DFT results

(110) face of zinc-blende ZnS covered with one H2S per outermost zinc atom, with one in three molecules dissociated into SH and H, band of the S-H stretch of hydrogen-bonded SH2 bonded to Zn (the lower in wavenumber of 2 such; one mode per cell) at the reacting site after the step S-H* + SiMe3(NMe2) → S-SiMe3* + HNMe2, cell area 1.2 nm²
functional: r²SCAN+rVV10
remark: the product may have lower forms
average length of the bonds undergoing the stretching vibration: 1.417 Å
bond-parallel Cartesian force constant k∥ between the two bonded atoms: 12.8 eV/Å²
hydrogen-to-sulfur distance in the hydrogen bond: 2.11 Å

chlorine-passivated Si(100)-2×1 surface with one chlorine atom on each dimer atom, etch step (*Si)2(*SiCl)Si• + PF5(g) → (*Si)2(*SiCl)SiF + PF4(g) (the dangling bond taking F from PF5), 1.18 nm² surface cell
functional: RPBE//r²SCAN+rVV10
remark: not checked against measurements
energy of adsorption before reaction (negative = favourable): 0.11 eV
overall reaction energy (isolated reactants to isolated products): -0.39 eV
final-state energy relative to the separated reactants (products still adsorbed): -0.31 eV
E_des of the gaseous product: -0.08 eV

α-cristobalite SiO2(101) surface with 2.4 OSi(CH3)3 and 2.4 OH groups per nm², surface O atom (bonded to H and Si, and to Mo of the adsorbate; 3.4 Å below the adsorbate-free surface's top heavy atom) beside intact adsorbed MoCl5, adsorbate coverage of 0.61 per nm²
functional: PBEsol ΔSCF on r²SCAN+rVV10 geometries
remark: its lab check passed, but had no case like this; one of several forms of this termination
O 1s core-level binding energy (CLBE, from the surface's pre-adsorption vacuum level, aligned to one measured peak): 538.51 eV
O 1s binding energy shift relative to the substrate peak: 1.29 eV

bare Cu(111) surface, Cl atom (in AlCl2; bonded to Al, and to Cu of the surface) of the adsorbed product of the step AlCl3 → AlCl2* + Cl*, adsorbate coverage of 1.14 per nm²
functional: r²SCAN+rVV10
remark: the product may have lower forms
r(Cl-Al): 2.18 Å
distance from adsorbate Cl to the bonded surface Cu atom: 2.59 Å
height h above the top non-H atom of the adsorbate-free slab: 2.7 Å

clean θ-TaN(0001) (Ta-terminated), ordered monolayer of the phosphonic acid C18H39O3P (R-PO(OH)2 → RPO3H* + ½ H2, R = octadecyl)
functional: optB88-vdW on rev-vdW-DF2 geometries
remark: this kind of calculation missed its lab check; at one density or more, a head's P has sunk onto the metal, so it's no plain phosphonate; at one density or more, a packing that reacted further is lower, so the layer may not last; at one density or more, a proton has passed between the heads, so the equation gives their average form
energetically most favorable coverage on a per-molecule basis (out of 3.36, 3.84 and 4.48): 3.84 molecules/nm²

hydroxylated α-Al2O3(0001) surface bearing 15.3 bridging OH per nm², reaction O-H* + (O)2Ta(NMe2)3* → (O)3Ta(NMe2)2* + HNMe2 (later ligand exchange; following O-H* + Ta(NMe2)5 → O-Ta(NMe2)4* + HNMe2 and then O-H* + O-Ta(NMe2)4* → (O)2Ta(NMe2)3* + HNMe2; the grafted Ta is bonded to two O and one OH of the surface), 1.37 nm² supercell
functional: RPBE//r²SCAN+rVV10
remark: r2SCAN+rVV10 missed its lab check on barriers
activation energy: 0.41 eV
E(TS) − E(adsorbed products): 0.02 eV

reactant complex of the gas-phase protolysis Cu(hfac)(cod) + HCl → Cu(cod)Cl + Hhfac, singlet; Hhfac: hexafluoroacetylacetone (enol), cod: 1,5-cyclooctadiene, hfac: hexafluoroacetylacetonate
functional: r²SCAN-D4//ωB97X-D3(BJ)
remark: not checked against measurements
H − H(separated reactants) at 298 K: -28.7 kJ/mol

atomic Cl adsorbed on Ni/Si-terminated NiSi(111) precovered with 1.3 iPr-amd per nm², 1.54 nm² cell, iPr-amd: N,N'-diisopropylacetamidinate
functional: r²SCAN+rVV10//rev-vdW-DF2
remark: the same calculation in rev-vdW-DF2 missed its lab check on clean surfaces
E_ads (negative if bound): -4.03 eV

amorphous InZnO_x (In/Zn = 2/1), O atom (bonded to 4 In; 3.49 Å from the defect) at interstitial H (charge -1; as a hydroxyl; nearest metals Zn at 2.4 Å, Zn at 2.6 Å, In at 2.7 Å, In at 2.8 Å and In at 2.8 Å)
functional: HSE06 on r²SCAN geometries
remark: such values missed their lab check; a learned potential made the glass; it may ionize in a larger cell; metals trap two of the electrons, and in HSE06 such forms are almost never as stable as charge +1
C_Q (e²qQ/h) of ¹⁷O: 2.09 MHz

Sc-doped wurtzite Zn0.67Mg0.33O with Sc on 8.33% of cation sites and charge-compensating vacancies on 4.17% of cation sites, 0 GPa, Zn26Mg16Sc4O48 quasirandom supercell, single configuration
functional: r²SCAN+rVV10
mean in-plane Born effective charge of O (plane normal to c): -1.98 e
mean Born effective charge of oxygen parallel to the c axis: -2.08 e

bare InP(110) following bromine adsorption, 5.4 × 10¹⁴ cm⁻² Br added, reaction HBr(g) → Br(surface) + 1/2 H2(g), 1.47 nm² surface cell
functional: r²SCAN+rVV10
remark: this method missed its lab check on metals; a rebuilt layer, which a real surface needn't reach
mean energy change of the reaction on going from zero to this coverage: -1.24 eV

amorphous InGaZnO4 surface with 6.9 OH groups per nm², band of the Si-H stretch of SiH2 bonded to N and O (the lower in wavenumber of 2 such; one mode per cell) at the reacting site before the step O-H* + O-SiH2(NEt2)* → (O)2SiH2* + HNEt2 (earlier: SiH2(NEt2)2 binds at O-H and loses NEt2 as HNEt2), cell area 1.2 nm²
functional: r²SCAN+rVV10
remark: such values missed their lab check in r2SCAN+rVV10; one small patch, and a learned potential made the glass
band position (harmonic approximation): 2127 cm⁻¹
Morse estimate of the anharmonic vibrational wave number: 2048 cm⁻¹
vibrational wavenumber in the harmonic approximation with hydrogen exchanged for deuterium: 1527 cm⁻¹

the aqueous cleavage of the Si-N bond of Si(NHSiH3)2(NH2)-NH2 (a cluster model of silicon nitride) by water (helped by NH3), 3 further explicit waters, etchant at 1 mol/L, associative path
functional: ωB97M-V/SMD//B3LYP-D4
remark: this method missed its lab check; the change with temperature is unreliable; ωB97M-V's Si-N barriers are far below those from measured etch rates
ΔG‡(80 °C, largest rise from reactants or any earlier minimum): 85.6 kJ/mol
per-bond log10 TST rate (rate in s⁻¹) for 1 M etchant at T = 80 °C: 0.2

amorphous GaZnO_x (Ga/Zn = 2/1), Ga atom (bonded to 4 O; 3.70 Å from the defect) at interstitial H (charge -1; as H on metal; nearest metals Ga at 1.6 Å, Zn at 1.8 Å, Zn at 3.0 Å, Ga at 3.4 Å and Ga at 3.4 Å)
functional: LAK on r²SCAN geometries
remark: such values missed their lab check; a learned potential made the glass; usually not the lowest form at this charge
⁷¹Ga QCC (C_Q): -14.9 MHz

amorphous In-Zn oxide (In:Zn = 1:2), Zn atom (bonded to 4 O; 3.19 Å from the defect) at an O vacancy (charge 0; the missing O was bonded to 2 In and 2 Zn; nearest metals Zn at 1.5 Å, Zn at 1.6 Å, In at 2.3 Å, In at 2.6 Å and Zn at 2.9 Å)
functional: DFT-r2SCAN
remark: not checked against measurements; a learned potential made the glass; with the core hole its sign may differ
initial-state Zn 1s core-level binding energy shift relative to the Zn average in the defect-free film: 0.18 eV
initial-state contribution to the Zn 1s binding energy shift, referenced to the same atom with no defect present: 0.01 eV

non-crystalline Si2N2O, reaction Si-N + CH3OH → Si-OCH3 + H-N of one molecule with one Si-N bond, one representative bond, length 1.75 Å, reacting Si center with 1 O and 3 N neighbors, departing N with 3 Si at 87° and 134° relative to the bond
functional: PBE0-D3(BJ) on r²SCAN+rVV10 geometries
remark: barely checked against measurements; a learned potential made the glass; other bonds change too; probably about 0.2 eV too low, to judge by coupled cluster on molecules; includes the molecule's move from another atom, where it may react more easily; the attacked bond doesn't fully break
ΔE‡ relative to the molecule's lowest minimum beside the bond: 3.47 eV